RuCo2 [P-3m1] | DFT-PBEsol (remark: not the ground state) | density of states within about 0.4 eV of the Fermi level 1.436 states/eV per atom | spin polarisation near the Fermi level -20.27 % | largest spin moment on one atom 1.334 μB
Ta₂W₂CN₃ [Cmm2, #35] | DFT-PBEsol | density of states within about 0.4 eV of the Fermi level 0.238 states/eV per atom
Cr3Ge2 [P-6m2], Si substituting for Ge (3-fold site), 1 in 12 | rVV10 | density of states within about 0.4 eV of the Fermi level 0.797 states/eV per atom
CaScPt4 [F-43m], neutral Pt-on-Sc antisite, 24-atom cell | DFT-r2SCAN | density of states within about 0.4 eV of the Fermi level 0.622 states/eV per atom
Lu2HgCd [I4/mmm] | DFT-PBE | density of states within about 0.4 eV of the Fermi level 0.730 states/eV per atom
titanium carbide (TiC) [P6₃/mmc, #194] | DFT-PBEsol | density of states within about 0.4 eV of the Fermi level 0.135 states/eV per atom
Hf3TaS3Se5 [Pm] | MS2 (remark: doubtful) | density of states within about 0.4 eV of the Fermi level 0.244 states/eV per atom
Pd4S [P-421c], neutral S vacancy, 40-atom cell | r2SCAN+rVV10 | density of states within about 0.4 eV of the Fermi level 0.657 states/eV per atom